Crystal & Symmetry & Method & r2SCAN-calculated gap in the absence of spin-orbit effects [eV] \\
\hline
YP5O14 & P1 & r²SCAN & 6.24 \\